Computed values

Compound & Symmetry & System & Functional & Remark & Result \\
\hline
AgNiAsCl & R3m & - & PET-OMAD-S (machine-learned potential) & - & average volume per atom 17 Å³/atom \\
NbWO4 & Cmmm & +2% biaxial strain in the (001) plane & PBE & - & frequency of the lowest Γ-point optical mode (negative values denote imaginary frequencies) 148.9 cm⁻¹ \\
MgZn2O3 & Cmc21 & - & PBE & doubtful & hole effective mass (harmonic mean over directions) 0.814 m_e \\
InN5Sc2Y2 & C2/m, #12 & - & r²SCAN & - & average volume per atom 13 Å³/atom \\